WMoSi$_4$ (P2), -1% isotropic strain within the (001) plane
functional: DFT-PBEsol
lattice constant a: 4.535 Å
lattice constant b: 6.528 Å
lattice constant c: 7.976 Å
density: 8.274 g/cm³
mean distance to the nearest neighbour: 2.537 Å
shortest distance from Si to its first shell of neighbours: 2.528 Å

Sm$_4$Fe$_3$Sn$_8$ (Pmm2)
functional: DFT-PBE
lattice constant a: 4.573 Å
lattice constant b: 4.576 Å
lattice constant c: 17.34 Å